rhombohedral Co-Au-Sn compound CoAuSn6 (R-3, #148), (11-20) surface, 12.6 Å slab by HSEsol (remark: doubtful: it includes the strain energy of another functional's geometry) → E_surf 0.8 J/m2
monoclinic CuNi2S5Te (Cm, #8) by HSE06+D3(BJ) → electronic density of states near the Fermi level (within about 0.4 eV) 0.365 states/eV per atom
BaN3Cl (P21/m) by HSE06 hybrid DFT → unit-cell edge length a 5.606 Å, unit-cell edge length b 4.529 Å, lattice parameter c 7.916 Å
KNa2LaI6 (R3) by HSE06 hybrid DFT → calculated bandgap energy 4.7 eV
Pt-Pd compound Pt3Pd2, (110) film, parent-cubic {100} orientation, thickness of about 8 Å, with replacement of the outermost palladium by nickel by DFT-LDA → net spin moment 0.3 μB per atom
monoclinic barium tin telluride (BaSn5Te6) (C2/m, #12), (010) surface, 6.8 Å slab by HSE06 hybrid DFT (remark: doubtful) → work function Φ 4.7 eV
Sc6Ir5Pt (Cmmm), (010) surface, 19.9 Å film by r2SCAN+SOC → E_surf 2.1 J/m2
triclinic CdPb5Se3Te3 (P1, #1), bismuth on the tellurium site (Bi_Te) (next to 1 Cd and 5 Pb), substituted fraction x = 1/6 by r2SCAN meta-GGA → calculated widest DOS gap near the Fermi level E_F 0.707 eV, calculated energy gap between occupied and unoccupied states 0.000 eV